Simulation summary

1. amorphous InGaZnO₄ quenched at 270 K/ps, O atom (bonded to 1 In and 2 Ga; 3.63 Å from the defect) at an O vacancy (charge +2; the missing O was bonded to 1 In, 1 Ga and 1 Zn; nearest metals Zn at 1.7 Å, In at 2.1 Å, Ga at 2.9 Å, Zn at 3.2 Å and Zn at 3.5 Å): r2SCAN (remark: such values missed their lab check; a learned potential made the glass; includes a lasting rearrangement of the glass) NQCC C_Q for ¹⁷O 4.54 MHz, quadrupolar asymmetry parameter ηQ 0.86